Simulation summary

Crystal	Case	Method	Remark	(+1/0) trap energy level above the β-Ga$_2$O$_3$ valence band (E$_T$ − E$_V$) [eV]
O vacancy with 2 N in place of 2 O beside it near the interface of amorphous Al2O3 on β-Ga2O3(-201)	a-Al$_2$O$_3$ side of interface 1, d = 1.1 Å	r2SCAN	one site in one model; a metastable level in HSE06; the defect moves or rebonds away from this site; includes a wider rearrangement of the stack; the same calculation in HSE06 missed its lab check	2.50